Computed values

With MACE-MPA-0 (machine-learned potential), we obtain for Fe3Ni (P4/mmm) a shear modulus (Hill average) of 68.74 GPa, a Young's modulus (Hill average) of 183.3 GPa, an energy relative to the R-3m structure of 0.27 meV/atom, a Poisson's ratio (Hill average) of 0.334, a longitudinal speed of sound in a polycrystal of 5.872 km/s and a transverse speed of sound in a polycrystal of 2.934 km/s.
Calculations on ordered Ga0.875Al0.125Te0.25Se0.75 (P3m1, trigonal) (+1% uniaxial deformation along [1-100]) with rev-vdW-DF2 yield a volume of 26.5 Å³/atom.